Re_2 on clean NiAl(110), lowest-energy geometry found, no chemical reaction with the support
functional: r²SCAN+rVV10
remark: this method missed its lab check
average adatom–adatom binding energy per atom of the cluster, isolated-adatom reference (positive = attractive): 0.74 eV
binding energy of one atom to the rest of the adsorbed cluster, relative to an isolated adatom (positive if bound): 1.47 eV
energy per atom relative to the bulk metal: 3.12 eV
E_bind per atom, free-atom reference (positive = stable): 4.84 eV

Al_6 on clean RuO₂(110), lowest-energy geometry found, no chemical reaction with the support
functional: RPBE
remark: the same calculation in r2SCAN+rVV10 missed its lab check; a larger cell may hold a lower, longer shape; rests on an intact structure that is metastable against reacting with the surface; the slab's magnetism may be an artefact
average adatom–adatom binding energy per atom of the cluster, isolated-adatom reference (positive = attractive): 0.06 eV
binding energy of one atom to the rest of the adsorbed cluster, relative to an isolated adatom (positive if bound): -0.32 eV
energy per atom relative to the bulk metal: -0.82 eV
E_bind per atom, free-atom reference (positive = stable): 3.97 eV
splitting energy into 4-atom + 2-atom adsorbed clusters: -0.62 eV
splitting energy into 3-atom + 3-atom adsorbed clusters: 0.37 eV

Nb_5 cluster on TiN(111) with O at 100% of the next-layer N sites, lowest-energy geometry found, no chemical reaction with the support
functional: r²SCAN+rVV10
remark: this method missed its lab check; a larger cell may hold a lower, longer shape; an idealized termination
average adatom–adatom binding energy per atom of the cluster, isolated-adatom reference (positive = attractive): -0.09 eV
energy per atom relative to the bulk metal: 1.90 eV
E_bind per atom, free-atom reference (positive = stable): 4.86 eV

Rh(111)-supported Mn4 cluster, lowest-energy geometry found, no chemical reaction with the support
functional: RPBE
remark: the same calculation in r2SCAN+rVV10 missed its lab check
average adatom–adatom binding energy per atom of the cluster, isolated-adatom reference (positive = attractive): 0.16 eV
binding energy of one atom to the rest of the adsorbed cluster, relative to an isolated adatom (positive if bound): 0.21 eV
E_bind per atom, free-atom reference (positive = stable): 3.21 eV
splitting energy into 2-atom + 2-atom adsorbed clusters: 0.39 eV

Bi_4 on clean MgO(100), lowest-energy geometry found, no chemical reaction with the support
functional: r²SCAN+rVV10
remark: this method missed its lab check
average adatom–adatom binding energy per atom of the cluster, isolated-adatom reference (positive = attractive): 1.76 eV
binding energy of one atom to the rest of the adsorbed cluster, relative to an isolated adatom (positive if bound): 2.76 eV
E_bind per atom, free-atom reference (positive = stable): 2.16 eV
splitting energy into 2-atom + 2-atom adsorbed clusters: 2.84 eV

Au_4 on ML 1T-PtSe₂, lowest-energy geometry found, no chemical reaction with the support
functional: HSE06+D3(BJ)//r²SCAN+rVV10
remark: the same calculation in r2SCAN+rVV10 missed its lab check
average adatom–adatom binding energy per atom of the cluster, isolated-adatom reference (positive = attractive): 0.83 eV
E_bind per atom, free-atom reference (positive = stable): 2.22 eV
splitting energy into 2-atom + 2-atom adsorbed clusters: 1.33 eV

Bi_3 on clean ZrN(100), lowest-energy geometry found, no chemical reaction with the support
functional: RPBE
remark: the same calculation in r2SCAN+rVV10 missed its lab check
average adatom–adatom binding energy per atom of the cluster, isolated-adatom reference (positive = attractive): 0.16 eV
binding energy of one atom to the rest of the adsorbed cluster, relative to an isolated adatom (positive if bound): 0.50 eV
E_bind per atom, free-atom reference (positive = stable): 2.34 eV

a 5-atom Zn cluster on bare β-Mo2N(001), lowest form found, unreacted with the surface
functional: PBEsol
remark: the same calculation in r2SCAN+rVV10 missed its lab check
average adatom–adatom binding energy per atom of the cluster, isolated-adatom reference (positive = attractive): 0.12 eV
binding energy of one atom to the rest of the adsorbed cluster, relative to an isolated adatom (positive if bound): 0.37 eV
energy per atom relative to the bulk metal: -0.32 eV
E_bind per atom, free-atom reference (positive = stable): 1.90 eV
splitting energy into 3-atom + 2-atom adsorbed clusters: 1.26 eV

supported Mn_3 cluster on bare θ-TaN(0001), Ta-terminated, lowest-energy geometry found, no chemical reaction with the support
functional: r²SCAN+rVV10
remark: this method missed its lab check; the program warned about an electronic state; the slab's magnetism may be an artefact
average adatom–adatom binding energy per atom of the cluster, isolated-adatom reference (positive = attractive): 0.04 eV
binding energy of one atom to the rest of the adsorbed cluster, relative to an isolated adatom (positive if bound): 0.72 eV
E_bind per atom, free-atom reference (positive = stable): 3.65 eV

Pt_5 cluster on W(110) with a 1/2 ML (2×1) O overlayer in threefold hollows, lowest-energy geometry found, no chemical reaction with the support
functional: PBEsol
remark: the same calculation in r2SCAN+rVV10 missed its lab check; a larger cell may hold a lower, longer shape; rests on an intact structure that is metastable against reacting with the surface; the flat form may be barely stable, or a saddle; the flat form isn't level
average adatom–adatom binding energy per atom of the cluster, isolated-adatom reference (positive = attractive): -0.44 eV
binding energy of one atom to the rest of the adsorbed cluster, relative to an isolated adatom (positive if bound): -1.12 eV
energy per atom relative to the bulk metal: 0.83 eV
splitting energy into 3-atom + 2-atom adsorbed clusters: -2.96 eV

4-atom Mg cluster on CH₃-terminated Si(111), with one CH₃ per top-layer Si atom, lowest-energy geometry found, no chemical reaction with the support
functional: PBEsol
remark: the same calculation in r2SCAN+rVV10 missed its lab check
average adatom–adatom binding energy per atom of the cluster, isolated-adatom reference (positive = attractive): 0.43 eV
binding energy of one atom to the rest of the adsorbed cluster, relative to an isolated adatom (positive if bound): 1.00 eV
energy per atom relative to the bulk metal: 1.23 eV
E_bind per atom, free-atom reference (positive = stable): 0.49 eV
splitting energy into 2-atom + 2-atom adsorbed clusters: 1.37 eV

a 4-atom Al cluster on bare InP(110), lowest form found, unreacted with the surface
functional: r²SCAN+rVV10
remark: this method missed its lab check; may include a change of the surface itself; the intact adatom is only metastable; rests on an intact structure that is metastable against reacting with the surface; the flat form isn't level
average adatom–adatom binding energy per atom of the cluster, isolated-adatom reference (positive = attractive): 0.48 eV
binding energy of one atom to the rest of the adsorbed cluster, relative to an isolated adatom (positive if bound): 1.03 eV

supported W_3 cluster on a single layer of WS₂, lowest-energy geometry found, no chemical reaction with the support
functional: PBEsol
remark: the same calculation in r2SCAN+rVV10 missed its lab check; the intact adatom is only metastable; rests on an intact structure that is metastable against reacting with the surface; the flat form isn't level
average adatom–adatom binding energy per atom of the cluster, isolated-adatom reference (positive = attractive): 2.78 eV

cluster of 4 Re atoms on the bare monoclinic HfO₂(-111) surface, lowest-energy geometry found, no chemical reaction with the support
functional: PBEsol
remark: the same calculation in r2SCAN+rVV10 missed its lab check; rests on an intact structure that is metastable against reacting with the surface
average adatom–adatom binding energy per atom of the cluster, isolated-adatom reference (positive = attractive): 2.84 eV
binding energy of one atom to the rest of the adsorbed cluster, relative to an isolated adatom (positive if bound): 4.16 eV
energy per atom relative to the bulk metal: 3.23 eV
E_bind per atom, free-atom reference (positive = stable): 5.56 eV
splitting energy into 2-atom + 2-atom adsorbed clusters: 4.99 eV

W_2 cluster on α-cristobalite SiO₂(101) (4.9 Si-H/nm²), lowest-energy geometry found, no chemical reaction with the support
functional: HSE06+D3(BJ)//r²SCAN+rVV10
remark: the same calculation in r2SCAN+rVV10 missed its lab check; rests on an intact structure that is metastable against reacting with the surface
average adatom–adatom binding energy per atom of the cluster, isolated-adatom reference (positive = attractive): 1.70 eV
binding energy of one atom to the rest of the adsorbed cluster, relative to an isolated adatom (positive if bound): 3.39 eV
E_bind per atom, free-atom reference (positive = stable): 2.22 eV

Mn_4/ZnO(10-10) (wurtzite, bare surface), lowest-energy geometry found, no chemical reaction with the support
functional: r²SCAN+rVV10
remark: this method missed its lab check; the intact adatom is only metastable; rests on an intact structure that is metastable against reacting with the surface
average adatom–adatom binding energy per atom of the cluster, isolated-adatom reference (positive = attractive): 0.19 eV
binding energy of one atom to the rest of the adsorbed cluster, relative to an isolated adatom (positive if bound): 0.32 eV

Zn_4 on clean GaN(10-10), lowest-energy geometry found, no chemical reaction with the support
functional: HSE06+D3(BJ)//r²SCAN+rVV10
remark: the same calculation in r2SCAN+rVV10 missed its lab check
average adatom–adatom binding energy per atom of the cluster, isolated-adatom reference (positive = attractive): 0.12 eV
E_bind per atom, free-atom reference (positive = stable): 1.22 eV
splitting energy into 2-atom + 2-atom adsorbed clusters: 0.68 eV

a 2-atom Au cluster on Mo(110), with half a layer of O in threefold hollows (2×1), lowest form found, unreacted with the surface
functional: r²SCAN+rVV10
remark: this method missed its lab check
average adatom–adatom binding energy per atom of the cluster, isolated-adatom reference (positive = attractive): 0.10 eV
binding energy of one atom to the rest of the adsorbed cluster, relative to an isolated adatom (positive if bound): 0.20 eV
energy per atom relative to the bulk metal: 0.39 eV
E_bind per atom, free-atom reference (positive = stable): 3.43 eV